Calculations on the Mg₇InSn₂ (100) surface in I4/mmm (film thickness 7.2 Å) with MS-B86bl yield an E_vac − EF of 3.84 eV.

Calculations on a free-standing 2D crystal of GeSeTe in P3m1 (1 layer thick) with r2SCAN+rVV10 (remark: doubtful) yield an E_vac − EF of 5.35 eV.

Calculations on a (110) slab of WRu₂Si (approximately 8 Å thick, indexed in the ordered unit cell, with Fe on the outermost Ru sites) with HSE06 hybrid DFT (remark: doubtful) yield an E_vac − EF of 4.37 eV.

With r2SCAN meta-GGA, we obtain for the Co₄GaSe₈ (001) surface in F-43m (film thickness 15.0 Å) an E_vac − EF of 5.38 eV.

With DFT (PBEsol), we obtain for the B31 RhGe (001) surface (film thickness 6.5 Å) an E_vac − EF of 4.67 eV.

With r2SCAN meta-GGA, we obtain for the BaSr₂Ca₄ (11-20) surface in P3m1 (film thickness 6.0 Å) an E_vac − EF of 2.61 eV.

With r2SCAN+SOC, we obtain for the Ta₃MoSi₂ (110) surface in Fmm2 (film thickness 8.7 Å) an E_vac − EF of 4.00 eV.

With r2SCAN+SOC, we obtain for the ScZrRuGa (110) surface in P4mm (film thickness 9.2 Å) an E_vac − EF of 4.17 eV.

With WC, we obtain for the ScZrInGa (110) surface in P4mm (film thickness 8.7 Å) an E_vac − EF of 3.74 eV.

Calculations on the Mg₂Sn₅ (100) surface in P4/mbm (film thickness 15.6 Å) with DFT (PBEsol) yield an E_vac − EF of 3.90 eV.

With HSEsol, we obtain for the (001) surface of Ta in Im-3m (8.2 Å film) an E_vac − EF of 3.80 eV. Experimentally, the (001) surface of Ta (Im-3m) has a work function of 4.15 eV (single crystal, (001) face).

Calculations on the NbRuP (001) surface in Pnma (film thickness 3.6 Å) with r2SCAN meta-GGA yield an E_vac − EF of 4.05 eV.